First-principles data

[PET-OMat-S (machine-learned potential)] TaPtSi [P63mc]: bulk elastic modulus = 194 GPa
[r2SCAN+rVV10] Pt2 S3 Se1 [Pm]: volume per atom = 19.4 Å3/atom
[HSE06] zinc germanate [Cmmm]: calculated band gap = 2.93 eV [measured: Zn2GeO4 (R-3): band gap 4.9 eV (300 K)]
[PBEsol] Mn4 Ta1 Ti1 [F-43m]: bulk elastic modulus = 225 GPa
[PBEsol] Sn5SeTe4 [C2/m]: volume per atom = 30.1 Å3/atom
[EAM (force field)] CoCuPd8 [Cmmm], at 6 GPa: lowest q = 0 optical phonon frequency ν_opt (minus sign if imaginary) = 90.72 cm-1
[HSE06] Ag4 Co1 [I4/m]: calculated band gap = 0.00 eV
[MACE-MPA-0 (machine-learned potential)] Cd1 Mg2 Se4 Zn1 [P-4m2] (remark: without LO-TO splitting): highest-frequency Γ mode without LO–TO splitting = 315 cm-1
[r²SCAN] Li1 Sc1 Se1 Te1 [P3m1]: directionally averaged hole effective mass (harmonic mean) = 0.330 m₀
[LAK] Ba2 N4 Ti1 Zr1 [P4mm], -1.2% (001) biaxial strain: volume per atom = 17.5 Å3/atom
[BEEF-vdW] C4 Co4 Lu1 Y3 [I-42m]: net magnetization = 0.16 μB per atom
[rVV10] Cd1 Ge1 Se1 Te1 [P3m1]: ΔEf = -0.16 eV atom⁻¹